Simulation summary

Task: estimate the r2SCAN+rVV10 result for the band of the bend of OH bonded to two Zn (the lower in wavenumber of 2 such; one mode per cell) at the reacting site before the step O-AlCl2* + H2O → O-AlCl(OH)* + HCl (earlier: AlCl3 monomer binds at O-H and loses Cl as HCl) on a-InGaZnO₄ terminated by OH at an areal density of 6.9 nm⁻² (cell covering 1.2 square nanometres) (remark: such values missed their lab check in r2SCAN+rVV10; one small patch, and a learned potential made the glass).
Answer: harmonic vibrational frequency 719 cm-1 and harmonic freq. (deuterated, H → D) 529 cm-1

Task: estimate the r2SCAN+rVV10 result for the band of the skeletal bend at N bonded to two C and two Ir (mixed with the antisymmetric Ir-N stretch of N bonded to two C and two Ir; skeletal bend at Ir bonded to 9 Ir and N; the 2nd highest in wavenumber of 3 such; one mode per cell) at the reacting site before the step NMe2* + H* → HNMe2 (earlier: HNMe2 dissociates at a bond to H) on bare (111)-oriented Ir (cell covering 1.0 square nanometres) (remark: such values missed their lab check in r2SCAN+rVV10).
Answer: harmonic vibrational frequency 453 cm-1 and harmonic freq. (deuterated, H → D) 405 cm-1

Q: What does rev-vdW-DF2 give for the band of the O-H stretch of OH bonded to two Hf (the lower in wavenumber of 2 such; one mode per cell) at the reacting site after the step O-HfCl3* + H2O → O-HfCl2(OH)* + HCl (earlier: HfCl4 binds at O-H and loses Cl as HCl) on amorphous HfO2 with 6.7 OH per nm² (1.2 nm² cell) (remark: such values missed their lab check in r2SCAN+rVV10; one small patch, and a learned potential made the glass; the product may have lower forms)?
A: The harmonic vibrational frequency is 3576 cm-1.

Q: What does GGA-PBEsol give for the band of the rock of CH3 bonded to Si (the highest in wavenumber of 3 such; 3 modes per cell) at the reacting site after the step O-H* + SiMe3(NMe2) → O-SiMe3* + HNMe2 on Si(111), with one OH on each top Si atom (1.2 nm² cell) (remark: an idealized termination; the product may have lower forms)?
A: The intensity-weighted harmonic frequency ΣI_iω_i/ΣI_i is 831 cm-1.